First-principles data

Within rev-vdW-DF2, CHCHCC adsorbed on Ru(10-15) is found to have a net charge of the adsorbed species by Bader analysis of -1.01 e, an adsorption-induced work function change at a coverage of one adsorbate per 1.35 nm² of -0.22 eV and a highest-frequency harmonic mode of the adsorbate of 2998 cm⁻¹.
Within rev-vdW-DF2, Mo(CH2CHCHCH2)2(CH2CHCCH2) adsorbed on Mo(110) is found to have a net charge of the adsorbed species by Bader analysis of -3.42 e, an adsorption-induced work function change at a coverage of one adsorbate per 1.75 nm² of -0.99 eV and a highest-frequency harmonic mode of the adsorbate of 3040 cm⁻¹.